Formula, Symmetry, System, Functional, Remark, Result
HfO2, Pca21, "Al on Hf's site next to a vacancy of O, in its lowest form at each charge", HSE06, its two charges lie on unlike sites or axes; not checked against measurements, (0/+) defect level above the top of the valence band 4.14 eV; rate of change with pressure of E_T − E_V for the (+1/0) level -42 meV/GPa; linear pressure coefficient of E_CBM − ε(+1/0) 51 meV/GPa
wurtzite gallium mononitride, -, "ruthenium at an interstitial site, in its lowest form at each charge", DD-r2SCAN, the spin is unsure; a doubtful electronic state; not checked against measurements, "algebraically smallest eigenvalue of P_ij, the elastic dipole tensor, in the 0 charge state (positive if the crystal expands) 24.0 eV; intermediate eigenvalue of the elastic dipole tensor in charge state 0 (positive for lattice expansion) 24.8 eV; highest principal component of the elastic dipole tensor, P_max (charge state 0, positive for expansion of the host) 33.0 eV"
adsorbed CF2 on Si(111):Cl with every surface Si site bearing one Cl, -, "coverage 0.87 per nm², intact", RPBE-D3//r2SCAN+rVV10, "not checked against measurements; at best metastable, as a reacted form is lower in r2SCAN+rVV10", adsorbate binding energy E_b (more negative = stronger binding) -0.09 eV
Bi6 cluster on Ru(0001), -, unreacted with the surface, PBEsol, "the same calculation in r2SCAN+rVV10 missed its lab check; a larger cell may hold a lower, longer shape", energy of the heaped or upright form less the flat-lying form 5.11 eV
gaseous MoOS⁺, -, "doublet, cation of: oxosulfidomolybdenum", ωB97X-D3(BJ), -, ZPVE 0.124 eV
amorphous Al2O3 surface with an OH density of 7.2 nm⁻², -, "reaction SiMe(NMe2)3 → SiMe(NMe2)2* + NMe2* (SiMe(NMe2)3 = tris(dimethylamino)(methyl)silane), 1.11 nm² cell", rev-vdW-DF2//r2SCAN+rVV10, r2SCAN+rVV10 missed its lab check on barriers; a lower path may exist; one patch of a glass that a learned potential made; the slab has a lower form, activation barrier from the adsorbed state 1.76 eV; saddle-point energy relative to the isolated reactants 0.76 eV
Al_Zr–V_O pair at the 180° domain wall lying in the (010) plane of the polar o-phase (Pca2₁) of ZrO2, -, "with the tetragonal pattern kept and the polar layers in register, charge +1, defect at (0, 0, 0) and (-0.25, -0.25, 0.25) of the non-polar parent's cell, 3-fold O site, one defect per 54 Å² of wall, wall moving with oxygen staying in its cation tetrahedron", r2SCAN+rVV10, "not checked against measurements; the wall slides freely from some places; uncorrected for its images' field, which can attract the wall", "activation energy of the single wall step that crosses the defect, taken in the easier direction 0.002 eV; barrier to the wall stepping through the defect in the less favorable direction 0.440 eV; maximum cumulative energy rise as the domain wall passes the defect, easier direction 1.110 eV; overall energy barrier for the domain wall to pass the defect, harder direction 1.277 eV"
amorphous SiBCN with 8 at.% H (Si28B24N54C8H10 model), -, "one Ar atom, at one cell's lowest site, centred 3.13 Å from the nearest atom of the undisturbed glass, closest contact Ar to H 3.15 Å", r2SCAN on r2SCAN+rVV10 geometries, not checked against measurements; the glass is a bond-switching model; bonds of the glass change; counted from a lower form of the glass, "solution energy E_sol (gas-phase reference, negative = bound) -0.02 eV"
N-for-O substitution in amorphous In-Zn oxide with 5 In to every 1 Zn, -, "at an O site originally bonded to In at 2.09 Å, In at 2.10 Å, In at 2.16 Å", HSE06, "a learned potential made the glass; not checked against measurements, and a related check on crystals missed; a single hole may be bound too weakly; one site in one model; may include the glass's own relaxation", (0/+) defect level below the bottom of the conduction band -0.36 eV; (-/0) defect level below the bottom of the conduction band 0.69 eV; (0/+) defect level above the top of the valence band 2.27 eV; (-/0) defect level above the top of the valence band 1.22 eV
non-crystalline In–Ga–Zn oxide with [In]:[Ga]:[Zn] = 10:1:1, -, "O atom (neighbours Zn at 2.00 Å (which has 4 O), Zn at 2.08 Å (5 O), In at 2.11 Å (4 O), In at 2.15 Å (4 O); 2.41 Å from the defect) at an O vacancy holding one H (charge +1; as H on metal; the missing O was bonded to 4 In; nearest metals In at 2.2 Å, In at 2.2 Å, In at 2.5 Å, In at 3.1 Å and Zn at 3.4 Å)", r2SCAN ΔSCF, "not checked against measurements; a learned potential made the glass; without the cell's charged background, about 0.2 eV higher per unit of positive charge", "O 1s chemical shift in binding energy, referenced to the average of all O sites in the defect-free film 0.61 eV"
an adlayer of acac on Al/Rh-terminated RhAl(110), -, "1.77 nm² cell, acac: acetylacetonate", optB88-vdW//rev-vdW-DF2, not checked against measurements, "adlayer formation energy per adsorbate at 0.6 nm⁻², from CH4(g), H2O(g) and H2(g) 3.94 eV; adlayer formation energy per adsorbate at 1.1 nm⁻², from CH4(g), H2O(g) and H2(g) 3.87 eV; adlayer formation energy per adsorbate at 1.7 nm⁻², from CH4(g), H2O(g) and H2(g) 3.80 eV; adlayer formation energy per adsorbate at 2.3 nm⁻², from CH4(g), H2O(g) and H2(g) 3.84 eV; adlayer formation energy per adsorbate at 2.8 nm⁻², from CH4(g), H2O(g) and H2(g) 3.85 eV; adlayer formation energy per adsorbate at 3.4 nm⁻², from CH4(g), H2O(g) and H2(g) 3.96 eV"
amorphous SiO2 surface with an OH density of 4.1 nm⁻², -, "reaction O-[C6H15Si]* + Ru(EtCp)2 → O-Ru(EtCp)* + [C6H15Si]EtCp (Ru(EtCp)2 = bis(ethylcyclopentadienyl)ruthenium) at a full inhibitor layer of butyl(dimethylamino)dimethylsilane (bound by SiMe2(nBu)(NMe2) + H* → SiC6H15* + C2H7N; 2.1 per nm²), less one molecule per cell,, 1.45 nm² cell", r2SCAN+rVV10, not checked against measurements; one patch of a glass that a learned potential made; the slab has a lower form, energy of the adsorbed products relative to the separated reactants 2.36 eV; energy of the separated products relative to the separated reactants 3.42 eV